Simulation summary

Compound & Theory & Remark & Result \\
\hline
amorphous Zr1O1.22N0.52 on GaN & r2SCAN with hybrid band edges & a learned potential made the glass & ΔE$_v$ (barrier for holes) -0.0180 eV \\
SiO$_2$ (001) [I-42d]/YN (100) stack & r2SCAN+rVV10 & - & W$_{sep}$ 2.95 J/m²; minimum atom–atom distance between film and substrate 1.76 Å; interface dipole potential 4.01 eV \\